Q: What does DFT-PBEsol give for CuHgLi2Sb2 (space group P3m1) (m/n superlattice, m = 4, n = 4)?
A: The density is 7.075 g/cm³, the mean distance to the nearest neighbour is 2.731 Å, the lattice constant a is 4.431 Å, the lattice constant c is 28.80 Å, the mean distance from Hg to its 7 nearest neighbours is 2.821 Å and the mean distance from Cu to its 7 nearest neighbours is 2.690 Å.

Q: What does DFT-PBEsol give for AlAs2In3P2 (space group Cm) (m/n superlattice, m = 4, n = 4)?
A: The density is 4.774 g/cm³, the mean distance to the nearest neighbour is 2.490 Å, the lattice constant a is 13.77 Å, the lattice constant b is 4.158 Å, the lattice constant c is 14.39 Å and the β of the conventional cell is 100.0 °.